{"formula": "Ca3Ni3PdO8", "sg": "R-3m", "xc": "r²SCAN+U", "shear modulus [GPa]": 76.8, "Young's modulus [GPa]": 195, "Poisson ratio": 0.27, "density [g/cm³]": 5.03, "hydrostatic bulk modulus [GPa]": 142, "universal anisotropy index": 0.03}
{"formula": "C9H7Br2NO2", "sg": "Cc", "xc": "r²SCAN+rVV10", "electron density of states mass [m_e]": 5.2, "effective density of conduction states at 300 K [per cm³]": 3e+20, "distance to the next conduction band [eV]": 0.00, "hole mass [m_e]": 4.8, "hole density of states mass [m_e]": 6.6, "effective density of valence states at 300 K [per cm³]": 4.3e+20}